gas-phase dissociation SnMeF2 → SnMeF + F by B2GP-PLYP-D3(BJ)//ωB97X-D3(BJ) (remark: not checked against measurements) => bond dissociation energy at 0 K 3.51 eV
the gas-phase dissociation IrF5 → IrF4 + F by PBE0-D3(BJ)//ωB97X-D3(BJ) (remark: not checked against measurements; includes a large, rough spin-orbit shift) => bond dissociation energy at 0 K 1.93 eV
gas-phase dissociation TeH(SiMe3) → Te(SiMe3) + H by B2GP-PLYP-D3(BJ)//ωB97X-D3(BJ) (remark: not checked against measurements) => bond dissociation energy at 0 K 2.65 eV
gas-phase dissociation V(O)Me2 → VMe2 + O by PBE0-D3(BJ)//ωB97X-D3(BJ) (remark: not checked against measurements) => bond dissociation energy at 0 K 6.23 eV
bond breaking in a free TiBr molecule to give neutral Ti and Br atoms by B2GP-PLYP-D3(BJ)//ωB97X-D3(BJ) (remark: not checked against measurements; includes a large, rough spin-orbit shift; a ground state's spin is unsure) => bond dissociation energy at 0 K 3.66 eV
the gas-phase dissociation Ru(CO)3(PMe3) → Ru(CO)3 + PMe3 by r2SCAN-D4//ωB97X-D3(BJ) (remark: not checked against measurements) => bond dissociation energy at 0 K 2.24 eV
gas-phase dissociation SiF2(OMe) → SiF2 + OCH3 by r2SCAN-D4//ωB97X-D3(BJ) (remark: not checked against measurements) => bond dissociation energy at 0 K 2.97 eV
gas-phase dissociation BH2(iPr) → BH2 + iPr by r2SCAN-D4//ωB97X-D3(BJ) (remark: not checked against measurements) => bond dissociation energy at 0 K 3.82 eV
gas-phase dissociation In(CH2tBu)Cl2 → InCl2 + CH2tBu by PBE0-D3(BJ)//ωB97X-D3(BJ) (remark: not checked against measurements) => bond dissociation energy at 0 K 2.54 eV
gas-phase dissociation TaF5(thf) → TaF4(thf) + F, thf: tetrahydrofuran by B2GP-PLYP-D3(BJ)//ωB97X-D3(BJ) (remark: not checked against measurements) => bond dissociation energy at 0 K 6.40 eV
gas-phase bond fission of HfBr4 yielding HfBr3 + Br by B2GP-PLYP-D3(BJ)//ωB97X-D3(BJ) (remark: not checked against measurements) => bond dissociation energy at 0 K 4.63 eV
gas-phase Sc(SiH3)3 fragmentation yielding Sc(SiH3)2 and SiH3 by r2SCAN-D4//ωB97X-D3(BJ) (remark: not checked against measurements; an electronic state is unsure) => bond dissociation energy at 0 K 2.18 eV
the gas-phase dissociation Si2Cl6 → Si(SiCl3)Cl2 + Cl by PBE0-D3(BJ)//ωB97X-D3(BJ) (remark: not checked against measurements) => bond dissociation energy at 0 K 4.49 eV
gas-phase dissociation SiMe2(SH) → SiMe2 + SH by B2GP-PLYP-D3(BJ)//ωB97X-D3(BJ) (remark: not checked against measurements) => bond dissociation energy at 0 K 2.89 eV
gas-phase dissociation TaF5(OMe2) → TaF5 + Me2O by ωB97M-V//ωB97X-D3(BJ) (remark: not checked against measurements) => bond dissociation energy at 0 K 1.15 eV
the gas-phase dissociation CF3CH2 → CH2=CF2 + F, parent molecule: 2,2,2-trifluoroethyl radical by B2GP-PLYP-D3(BJ)//ωB97X-D3(BJ) (remark: not checked against measurements) => bond dissociation energy at 0 K 2.61 eV
gas-phase dissociation AuMe(CO) → AuMe + CO by CCSD(T)//ωB97X-D3(BJ) (remark: not checked against measurements) => bond dissociation energy at 0 K 1.36 eV
gas-phase bond fission of NClBr2 yielding NBr2 + Cl by CCSD(T)//ωB97X-D3(BJ) (remark: not checked against measurements) => bond dissociation energy at 0 K 1.59 eV
gas-phase bond fission of NbCl4 yielding NbCl3 + Cl by B2GP-PLYP-D3(BJ)//ωB97X-D3(BJ) (remark: not checked against measurements) => bond dissociation energy at 0 K 4.18 eV
gas-phase bond fission of PFBr2 yielding PBr2 + F by CCSD(T)//ωB97X-D3(BJ) (remark: not checked against measurements) => bond dissociation energy at 0 K 4.86 eV
gas-phase bond fission of TaF3 yielding TaF2 + F by PBE0-D3(BJ)//ωB97X-D3(BJ) (remark: not checked against measurements; a ground state's spin is unsure) => bond dissociation energy at 0 K 6.32 eV
gas-phase bond fission of WOS2 yielding WOS + S by PBE0-D3(BJ)//ωB97X-D3(BJ) (remark: not checked against measurements; a ground state's spin is unsure) => bond dissociation energy at 0 K 4.70 eV
gas-phase bond fission of CBrI yielding CBr + I by ωB97M-V//ωB97X-D3(BJ) (remark: not checked against measurements) => bond dissociation energy at 0 K 1.92 eV
gas-phase bond fission of WO2F2 yielding WO2F + F by ωB97M-V//ωB97X-D3(BJ) (remark: not checked against measurements) => bond dissociation energy at 0 K 6.02 eV